First-principles data

crystal & space group & method & formation energy [eV/atom] \\
\hline
LaTiSbS6 & Cmc21 & r²SCAN+rVV10 & -1.20 \\
Cu1 Ge1 Te2 & I-42d & DFT-r2SCAN & 0.01 \\